DFT results

| crystal | symmetry | method | result |
|---|---|---|---|
| SnSeS | No. 127 | HISS+SOC | volume 24.0 Å³ per atom |
| Sr5Ag | No. 123 | r2SCAN | density of states within about 0.2 eV of the Fermi level 1.078 states/eV per atom |
| Ga5B2P4Sb3 | No. 160 | PBEsol | density of states within about 0.4 eV of the Fermi level 0.106 states/eV per atom |
| TiZr3Co4 | No. 47 | MACE-MPA-0 (machine-learned potential) | volume 15.5 Å³ per atom |